DFT results

crystal  case  functional  remark  (0/2-) level's depth below the conduction band minimum [eV]  (-/2-) level's depth below the conduction band minimum [eV]
(O₂)_i in low-density a-InGaZnO₄ (ρ = 4.75 g cm⁻³)  next to a void, where at charge 0 it settles as molecular O₂ in the triplet state, both O atoms lacking bonds to metal cations  r2SCAN meta-GGA  a learned potential made the glass; not checked against measurements, and a related check on crystals missed; one site in one model; in a larger cell the conduction band may take its electrons; includes a lasting rearrangement of the glass  0.04  -0.33